Compound & Symmetry & Functional & Remark & Result \\
\hline
CoIrMnGe & F$\bar{4}$3m, #216 & DFT-HSE06 & - & volume 13.2 A^3/atom \\
Pb$_2$Sr$_3$O$_7$ & I4/mmm, #139 & vdW-DF2 & doubtful: it includes the strain energy of another functional's geometry & heat of formation -2.05 eV atom⁻¹ \\